According to HSE06 on r2SCAN geometries, an O atom (bonded to 3 In and 1 Ga at 1.92 to 2.36 Å) in amorphous InGaZnO_x (In/Ga/Zn molar ratio 2/1/1) (defect-free, quenched sample 8) (remark: such values missed their lab check; a learned potential made the glass; the sign means little, as η is near 1) has an electric quadrupole coupling constant C_Q of the O-17 nucleus of 3.66 MHz. According to HSE06 on r2SCAN geometries, an O atom (bonded to 3 Ga; 3.36 Å from the defect) at interstitial H (charge -1; as a hydroxyl; nearest metals Ga at 2.4 Å, Ga at 2.5 Å, Ga at 2.6 Å, Ga at 2.6 Å and Ga at 2.9 Å) in amorphous Ga2O3 (a-Ga2O3) (remark: such values missed their lab check; a learned potential made the glass; metals trap two of the electrons; includes a lasting rearrangement of the glass) has an electric quadrupole coupling constant C_Q of the O-17 nucleus of 4.85 MHz. According to LAK on r2SCAN geometries, an O atom (bonded to 1 In and 2 Ga; 2.47 Å from the defect) at an O vacancy holding one H (charge -1; as H on metal; the missing O was bonded to 2 In and 1 Ga; nearest metals In at 2.0 Å, Ga at 2.2 Å, In at 2.3 Å, In at 3.4 Å and Ga at 3.6 Å) in amorphous InGaZnO_x (In/Ga/Zn molar ratio 3/1/1) (remark: such values missed their lab check; a learned potential made the glass; metals trap two of the electrons, and in HSE06 such forms are almost never as stable as charge +1) has an electric quadrupole coupling constant C_Q of the O-17 nucleus of 3.77 MHz. At the HSE06 on r2SCAN geometries level, an O atom (bonded to 1 In and 2 Ga; to 2 In and 1 Ga without the defect; 3.58 Å from the defect) at an O vacancy with one H 3.3 Å away (charge -1; as H on metal; the missing O was bonded to 1 In and 2 Ga; the metals nearest to the vacant site are In at 1.5 Å, Ga at 1.7 Å, Ga at 2.7 Å, Ga at 3.5 Å and In at 3.7 Å) in In-Ga-O in the amorphous phase (In:Ga at. ratio 1:1) (remark: such values missed their lab check; a learned potential made the glass; metals trap two of the electrons, and in HSE06 such forms are almost never as stable as charge +1) shows an electric quadrupole coupling constant C_Q of the O-17 nucleus of 4.18 MHz. At the HSE06 on r2SCAN geometries level, an O atom (bonded to 3 Ga at 1.86 to 1.96 Å) in amorphous InGaZnO_x (In/Ga/Zn molar ratio 1/4/1) (defect-free, quenched sample 7) (remark: such values missed their lab check; a learned potential made the glass) shows an electric quadrupole coupling constant C_Q of the O-17 nucleus of 6.72 MHz. According to r²SCAN, an O atom (bonded to 2 Ga and 2 Zn at 1.88 to 2.29 Å) in amorphous Ga-Zn oxide (Ga:Zn = 1:5) (defect-free, quenched sample 6) (remark: such values missed their lab check; a learned potential made the glass) has an electric quadrupole coupling constant C_Q of the O-17 nucleus of 3.10 MHz and a ηQ of 0.71. At the HSE06 on r2SCAN geometries level, an O atom (bonded to 2 In and 2 Ga; 3.40 Å from the defect) at interstitial H (charge -1; as a hydroxyl; nearest metals Ga at 2.7 Å, Ga at 2.7 Å, In at 2.8 Å, In at 2.8 Å and Ga at 3.2 Å) in In-Ga-O in the amorphous phase (In:Ga at. ratio 3:1) (remark: such values missed their lab check; a learned potential made the glass; metals trap two of the electrons, and in HSE06 such forms are almost never as stable as charge +1; includes a lasting rearrangement of the glass) shows an electric quadrupole coupling constant C_Q of the O-17 nucleus of -3.04 MHz. At the HSE06 on r2SCAN geometries level, an O atom (bonded to 4 In at 2.08 to 2.28 Å) in In-Zn-O in the amorphous phase (In:Zn at. ratio 2:1) (defect-free, quenched sample 3) (remark: such values missed their lab check; a learned potential made the glass) shows an electric quadrupole coupling constant C_Q of the O-17 nucleus of -1.67 MHz. At the LAK on r2SCAN geometries level, an O atom (bonded to 2 In and 1 Ga; 3.27 Å from the defect) (the lower in coupling of 2 such) at an O vacancy holding one H (charge -1; as H on metal; the missing O was bonded to 1 In and 2 Ga; nearest metals In at 1.7 Å, Ga at 1.9 Å, Ga at 2.4 Å, In at 3.2 Å and Ga at 3.4 Å) in amorphous In-Ga oxide (In:Ga = 2:1) (remark: such values missed their lab check; a learned potential made the glass; it may ionize in a larger cell; metals trap two of the electrons, and in HSE06 such forms are almost never as stable as charge +1) shows an electric quadrupole coupling constant C_Q of the O-17 nucleus of 4.32 MHz. According to LAK on r2SCAN geometries, an O atom (bonded to 2 In and 1 Ga; 2.76 Å from the defect) at an O vacancy holding one H (charge -1; as H on metal; the missing O was bonded to 3 Ga; nearest metals Ga at 1.7 Å, Ga at 1.8 Å, Ga at 2.2 Å, In at 3.2 Å and Ga at 3.4 Å) in In-Ga-O in the amorphous phase (In:Ga at. ratio 1:5) (remark: such values missed their lab check; a learned potential made the glass; metals trap two of the electrons, and in HSE06 such forms are almost never as stable as charge +1) has an electric quadrupole coupling constant C_Q of the O-17 nucleus of 4.80 MHz. According to LAK on r2SCAN geometries, an O atom (neighbours Zn at 2.02 Å (which has 3 O), Zn at 2.11 Å (4 O), In at 2.20 Å (5 O), In at 2.22 Å (5 O); 3.0 Å from the defect) at an O vacancy holding one H (charge +1; as H on metal; the missing O was bonded to 4 Zn; nearest metals Zn at 1.9 Å, Zn at 2.0 Å, Zn at 2.2 Å, Zn at 2.3 Å and Zn at 2.7 Å) in amorphous In-Zn oxide (In:Zn = 1:5) (remark: such values missed their lab check; a learned potential made the glass) has an electric quadrupole coupling constant C_Q of the O-17 nucleus of 2.65 MHz and a ηQ of 0.53. At the LAK on r2SCAN geometries level, an O atom (bonded to 2 In, 1 Ga and 1 Zn; 3.35 Å from the defect) at interstitial H (charge -1; as a hydroxyl; nearest metals In at 2.7 Å, Zn at 2.7 Å, Zn at 2.7 Å, Ga at 2.9 Å and Zn at 3.0 Å) in amorphous InGaZnO_x (In/Ga/Zn molar ratio 2/1/2) (remark: such values missed their lab check; a learned potential made the glass; metals trap two of the electrons, and in HSE06 such forms are almost never as stable as charge +1; includes a lasting rearrangement of the glass) shows an electric quadrupole coupling constant C_Q of the O-17 nucleus of -2.89 MHz.